First-principles data

C diffusion along the Σ17 (410)[001] symmetric tilt grain boundary in fcc Ag / r²SCAN (remark: this method missed its lab check) / segregation energy referenced to the solute's lowest-energy site in bulk Ag (negative values favor segregation): -0.63 eV